Calculations on an isolated pair of neutral Te and Tl atoms (lowest electronic state found, classical scattering by the repulsive part of the potential, by centre-of-mass energy) with scalar-relativistic ωB97M-V (remark: not checked against measurements) yield a transport cross-section σ$_{tr}$ at E = 100 eV of 5.97 Å², a transport cross-section σ$_{tr}$ at E = 300 eV of 3.97 Å², a transport cross-section σ$_{tr}$ at E = 1000 eV of 2.32 Å² and a transport cross-section σ$_{tr}$ at E = 3000 eV of 1.29 Å². With scalar-relativistic PBE0, we obtain for the isolated neutral B–Nb diatomic system (lowest electronic state found, classical scattering, repulsive part of the potential, vs. center-of-mass energy) (remark: not checked against measurements) a transport cross-section σ$_{tr}$ at E = 100 eV of 2.35 Å², a transport cross-section σ$_{tr}$ at E = 300 eV of 1.34 Å², a transport cross-section σ$_{tr}$ at E = 1000 eV of 0.605 Å² and a transport cross-section σ$_{tr}$ at E = 3000 eV of 0.256 Å².